First-principles data

Calculations on CsAuTeSe$_{2}$ (C2/c, #15) with PBEsol+D3 yield a volume of 29.6 Å³ per atom. With LDA, we obtain for MgTaRuPt (F-43m) a volume of 15.0 Å³ per atom. Calculations on Bi$_{2}$TeI (R-3m, #166) (-2.4% biaxial strain in the (0001) plane) with SevenNet-l3i5+D3(BJ) (machine-learned potential) yield a volume of 35.9 Å³ per atom. With rigid-ion Morse (force field), we obtain for scandium titanium oxide (Sc$_{2}$Ti$_{2}$O$_{7}$) (Fd-3m, #227) a volume of 11.1 Å³ per atom.